Calculated properties

Compound & Space group & Functional & B/G & Speed of sound (longitudinal) [km s⁻¹] & S-wave velocity VS [km s⁻¹] & Average sound speed v_avg [km s⁻¹] & θD [K] & κ_min [W/mK] \\
\hline
Nb3TeCl7 & P-3m1 & r2SCAN+rVV10 & 1.77 & 3.58 & 2.03 & 2.26 & 235 & 0.52 \\